{"compound": "Ni6PGa2", "space_group": "P-62m, #189", "method": "DFT-LDA", "heat of formation [eV atom⁻¹]": -0.46}